Simulation summary

Crystal	Space group	Case	Theory	Defect formation energy [eV]
hexagonal Hf2GeN	P6_3/mmc	neutral germanium vacancy defect (VGe), Ge-rich limit	r²SCAN	1.7
monoclinic VAuO4	C2/c	neutral oxygen vacancy defect (Va_O), O-rich limit	r²SCAN	2.4
L12 Pt3Pb	Pm-3m	neutral Pt vacancy, Pt-rich	r²SCAN	0.1
cubic IrNiSc2	Fm-3m	neutral nickel vacancy defect (VNi), Ni-rich limit	r²SCAN	0.7